{"formula": "Ge–H oxidation reaction between the germanium model cluster GeH2(GeH3)-H and H2SO5 in water", "case": "one-step oxidation by 1 molar preassociated etchant with 3 added explicit waters", "xc": "ωB97M-V/C-PCM//B3LYP-D4", "remark": "this method missed its lab check; probably too high, as this functional overestimates saddles with a long O-O bond", "ΔG‡ relative to separated reactants for Ge-O bond formation, H-O bond formation, Ge-H bond breaking, O-O bond breaking and H transfer, 25 °C [kJ/mol]": 154.4}
{"formula": "amorphous multicomponent oxide with In, Ga and Zn cations in a mole ratio of 3:2:1", "case": "Ga atom (with a share of the trapped electrons; neighbours O at 1.88, 1.93 and 2.02 Å; nearest metal Zn at 2.65 Å; 1.6 Å from the defect) at an O vacancy (charge 0; the missing O was bonded to 1 In, 1 Ga and 1 Zn; nearest metals Zn at 1.6 Å, Ga at 1.6 Å, In at 2.2 Å, Ga at 3.2 Å and Ga at 3.7 Å)", "xc": "HSE06 ΔSCF on r²SCAN geometries", "remark": "not checked against measurements; a learned potential made the glass", "XPS chemical shift ΔEb of the Ga 2p level relative to its mean in the defect-free film [eV]": -0.51}